DFT results

the aqueous reaction H2O + GeH3(GeH3) → GeH4 + GeH3(OH), undissociated molecules at 1 mol/L in pure water, no explicit solvent | DLPNO-CCSD(T)/CBS//B3LYP-D4 plus ωB97M-V/SMD solvation (remark: checked against only a few measurements) | Gibbs energy of reaction at 25 °C 9.5 kJ/mol
the aqueous reaction Si(OH)(NH2)3 + H3PO4 → NH3 + Si(OH)(NH2)2(OP(O)(OH)2), undissociated molecules at 1 mol/L in pure water, no explicit solvent | ωB97M-V/C-PCM//B3LYP-D4 (remark: checked against only a few measurements) | Gibbs energy of reaction at 25 °C -68.4 kJ/mol
aqueous-phase reaction between HF and GeH<sub>2</sub>(OH)(GeH<sub>3</sub>) forming GeH<sub>4</sub> and GeH<sub>2</sub>F(OH), 1 M undissociated species in pure water, implicit solvent only | ωB97M-V/SMD//B3LYP-D4 (remark: checked against only a few measurements; the continuum hydrates HF too weakly) | Gibbs energy of reaction at 25 °C -50.5 kJ/mol | electronic energy of reaction -43.4 kJ/mol
aqueous-phase reaction between H<sub>2</sub>O and SiH(SiH<sub>3</sub>)(OSiH<sub>3</sub>)<sub>2</sub> forming Si(OH)(SiH<sub>3</sub>)(OSiH<sub>3</sub>)<sub>2</sub> and H<sub>2</sub>, 1 M undissociated species in pure water, implicit solvent only | r²SCAN-D4/SMD//B3LYP-D4 (remark: checked against only a few measurements) | Gibbs energy of reaction at 25 °C -97.6 kJ/mol
the aqueous reaction H2O + Ge(SiH3)4 → Ge(OH)(SiH3)3 + SiH4, undissociated molecules at 1 mol/L in pure water, no explicit solvent | ωB97M-V/SMD//B3LYP-D4 (remark: checked against only a few measurements) | Gibbs energy of reaction at 25 °C 16.4 kJ/mol | electronic energy of reaction 36.0 kJ/mol
aqueous-phase reaction between Si(NH<sub>2</sub>)<sub>4</sub> and H<sub>2</sub>O<sub>2</sub> forming NH<sub>3</sub> and Si(NH<sub>2</sub>)<sub>3</sub>(OOH), 1 M undissociated species in pure water, implicit solvent only | PBE0-D3(BJ)/SMD//B3LYP-D4 (remark: checked against only a few measurements) | Gibbs energy of reaction at 25 °C -34.1 kJ/mol
the aqueous reaction Si(NH2)(NHSiH3)3 + H2O2 → NH3 + Si(OOH)(NHSiH3)3, undissociated molecules at 1 mol/L in pure water, no explicit solvent | LC-ωPBE-D3(BJ)/SMD//B3LYP-D4 (remark: checked against only a few measurements) | Gibbs energy of reaction at 25 °C -28.0 kJ/mol
reaction of Nb(O)(OH)2(NHNb(O)(OH)2) with H2O in water to yield Nb(O)(OH)2(NH2) and Nb(O)(OH)3, 1 M undissociated species in pure water, implicit solvent only | ωB97M-V/C-PCM//B3LYP-D4 (remark: checked against only a few measurements) | Gibbs energy of reaction at 25 °C -52.6 kJ/mol
aqueous-phase reaction between SiHF<sub>3</sub> and H<sub>2</sub>O<sub>2</sub> forming H<sub>2</sub>O and SiF<sub>3</sub>(OH), 1 M undissociated species in pure water, implicit solvent only | LC-ωPBE-D3(BJ)/SMD//B3LYP-D4 (remark: checked against only a few measurements) | Gibbs energy of reaction at 25 °C -442.9 kJ/mol
Si(OH)<sub>3</sub>(N(SiH<sub>3</sub>)<sub>2</sub>) → Si(OH)<sub>3</sub>(OS(O)<sub>2</sub>(OH)) step in water (H<sub>2</sub>SO<sub>4</sub> consumed, SiH<sub>3</sub>(NHSiH<sub>3</sub>) produced), 1 M undissociated species in pure water, implicit solvent only | DLPNO-CCSD(T)/CBS//B3LYP-D4 plus ωB97M-V/SMD solvation (remark: checked against only a few measurements) | Gibbs energy of reaction at 25 °C -26.3 kJ/mol
aqueous-phase reaction between CH<sub>3</sub>C(O)OOH and Ge(OH)<sub>2</sub>(SiH<sub>3</sub>)<sub>2</sub> forming CH<sub>3</sub>COOH and Ge(OH)<sub>2</sub>(SiH<sub>3</sub>)(OSiH<sub>3</sub>), 1 M undissociated species in pure water, implicit solvent only | DLPNO-CCSD(T)/CBS//B3LYP-D4 plus ωB97M-V/SMD solvation (remark: checked against only a few measurements) | Gibbs energy of reaction at 25 °C -465.9 kJ/mol
the aqueous reaction HF + In(OH)2(OInF(OH)(H2O))(H2O) → InF2(OH)(H2O) + In(OH)3(H2O), undissociated molecules at 1 mol/L in pure water, no explicit solvent | LC-ωPBE-D3(BJ)/SMD//B3LYP-D4 (remark: checked against only a few measurements; the continuum hydrates HF too weakly) | Gibbs energy of reaction at 25 °C -2.4 kJ/mol
aqueous-phase reaction between HCl and Si(OH)<sub>4</sub> forming H<sub>2</sub>O and SiCl(OH)<sub>3</sub>, 1 M undissociated species in pure water, implicit solvent only | ωB97M-V/SMD//B3LYP-D4 (remark: checked against only a few measurements) | Gibbs energy of reaction at 25 °C 9.7 kJ/mol | electronic energy of reaction -2.0 kJ/mol
aqueous reaction H3PO4 + Zn(OH)(OGa(OH)2(H2O))(H2O)2 → P(O)(OH)2(OGa(OH)2(H2O)) + Zn(OH)2(H2O)2, 1 M undissociated species in pure water, implicit solvent only | ωB97M-V/C-PCM//B3LYP-D4 (remark: checked against only a few measurements) | Gibbs energy of reaction at 25 °C 44.8 kJ/mol
aqueous-phase reaction between SiH<sub>3</sub>F and H<sub>2</sub>O forming HF and SiH<sub>3</sub>(OH), 1 M undissociated species in pure water, implicit solvent only | DLPNO-CCSD(T)/CBS//B3LYP-D4 plus ωB97M-V/SMD solvation (remark: checked against only a few measurements; the continuum hydrates HF too weakly) | Gibbs energy of reaction at 25 °C 32.7 kJ/mol
HCl + Sn(OH)<sub>2</sub>(CH<sub>3</sub>)(OSn(OH)<sub>2</sub>(CH<sub>3</sub>)) → SnCl(OH)<sub>2</sub>(CH<sub>3</sub>) + Sn(OH)<sub>3</sub>(CH<sub>3</sub>) (in water), 1 M undissociated species in pure water, implicit solvent only | r²SCAN-D4/SMD//B3LYP-D4 (remark: checked against only a few measurements) | Gibbs energy of reaction at 25 °C -73.5 kJ/mol